DFT results

Crystal; Symmetry; System; Theory; Remark; Ideal tensile strength change (σ_alloy − σ_host)/σ_host [%]
Al1 N1; P6_3mc; ordered substitutional alloy with C occupying 1/8 of the Al sites, wurtzite, charge-neutral Al7CN8 supercell, space group P3m1, uniaxial tension along [0001], other stress components relaxed; RPBE; "not checked against measurements; the pure host may fail in another way; earlier instabilities weren't tested"; -40.5